Calculated properties

GdPb₃ (Pm3̄m, #221); r2SCAN+rVV10, with independent particles; k_film(365 nm) 3.27; thin-film refractive index (n) at λ = 365 nm 1.59
GaVO4 (Cmcm), temperature: 300; Boltzmann equation in r2SCAN+U; average lattice thermal conductivity at 300 K (r2SCAN+U) 12.7 W/mK; lattice thermal conductivity along the least conductive direction at 300 K (BTE, r2SCAN+U) 11.04 W/mK; lattice thermal conductivity anisotropy κ_max/κ_min at 300 K (r2SCAN+U, BTE) 1.37; r2SCAN+U BTE mode-averaged phonon linewidth normalized by frequency at 300 K 1.64 %; wave-like tunneling fraction of the lattice thermal conductivity at 300 K from the Boltzmann transport equation with r2SCAN+U 2.75 %